Computed values

Calculations on MgZr [R-3m] with DFT (r2SCAN) yield a lowest optical phonon frequency at Γ (imaginary shown as negative) of 111.7 cm^-1.